r2SCAN ΔSCF on HSE06 geometries run on SiO2 film on the Si(111) substrate, Si atom (bonded to 4 O at 1.60 to 1.63 Å; 3.7 Å from the defect's centre; 1.7 Å into the amorphous SiO2 from the interface) at interstitial H (charge 0; spin moment 1 μB; 2.0 Å into the amorphous SiO2 from the interface) in a stack (remark: atoms' shifts narrowly missed their lab check; one small model of the interface; the mean of any spin-split line; a bond of the stack has broken; the frozen core made Si's shifts 12% too large in test molecules) finished: core-level Si 2p binding-energy shift (relative to the same atom without the defect) = 0.01 eV
PBEsol ΔSCF on HSE06 geometries run on HfO2/SiO2 bilayer on (110) silicon, Si atom (bonded to 3 O at 1.71 Å and 1 Hf at 3.13 Å; 1.3 Å from the defect's centre; 1.6 Å into the amorphous SiO2 from the Si/SiO2 interface at the channel's upper face) at an O vacancy (charge 0; 2.2 Å into the amorphous SiO2 from the SiO2/HfO2 interface nearest the channel's upper face) in a stack (remark: atoms' shifts narrowly missed their lab check; one small model of the interface; the frozen core made Si's shifts 12% too large in test molecules; includes this model's interface dipole) finished: core-level Si 2p binding-energy shift (relative to the mean line inside the Si without the defect) = 1.40 eV, initial-state part of the Si 2p shift (relative to the mean line inside the Si without the defect) = 0.34 eV, final-state (screening) part of the Si 2p shift (relative to the mean line inside the Si without the defect) = 1.06 eV
r2SCAN ΔSCF on HSE06 geometries run on SiO2 on Si0.75Ge0.25(001) strained to Si, Si atom (bonded to 3 Si at 2.34 to 2.44 Å; 2.1 Å from the defect's centre; 4.9 Å into the Si0.75Ge0.25 from the interface) at a Ge vacancy (charge -2; 6.3 Å into the Si0.75Ge0.25 from the interface) in a stack (remark: atoms' shifts narrowly missed their lab check; one small model of the interface; the alloy is an ordered stand-in; the frozen core made Si's shifts 12% too large in test molecules; not converged with the cell's size) finished: core-level Si 2p binding-energy shift (relative to the same atom without the defect) = -1.17 eV
HSE06 ΔSCF run on HfO2/SiO2 on strained Si0.75Ge0.25(001) with the in-plane lattice constant of Si, Si atom (bonded to 1 H at 1.49 Å, 2 Si at 2.35 Å and 1 Ge at 2.40 Å; bonded to the added H; 1.5 Å into the Si0.75Ge0.25 from the Si0.75Ge0.25/SiO2 interface at the channel's upper face) at a Si vacancy with added H (charge -1; 2.6 Å into the Si0.75Ge0.25 from the Si0.75Ge0.25/SiO2 interface at the channel's upper face) in a stack (remark: atoms' shifts narrowly missed their lab check; one small model of the interface; the alloy is an ordered stand-in; the frozen core made Si's shifts 12% too large in test molecules) finished: core-level Si 2p binding-energy shift (relative to the same atom without the defect) = -0.32 eV
PBEsol ΔSCF on HSE06 geometries run on amorphous SiO2 on amorphous InGaZnO4, Si atom (bonded to 1 F at 1.57 Å and 3 O at 1.60 to 1.61 Å; bonded to the added F; 5.6 Å into the amorphous SiO2 from the other interface) at an O vacancy with added F (charge +1; 5.7 Å into the amorphous SiO2 from the interface) in a stack (remark: atoms' shifts narrowly missed their lab check; one small model of the interface; the frozen core made Si's shifts 12% too large in test molecules) finished: core-level Si 2p binding-energy shift (relative to the same atom without the defect) = 0.45 eV, initial-state part of the Si 2p shift (relative to the same atom without the defect) = 0.27 eV, final-state (screening) part of the Si 2p shift (relative to the same atom without the defect) = 0.18 eV
HSE06 ΔSCF on r2SCAN geometries run on hafnon (HfSiO4), Si_Hf–N_O pair, charge +3, atom: Si with 4 O at 1.65 to 1.98 Å and 1 N at 1.85 Å, part of the defect (remark: such values missed their lab check; the frozen core may make Si's shifts 10 to 20% too large) finished: core-level Si 2p binding-energy shift (relative to the perfect crystal) = 2.59 eV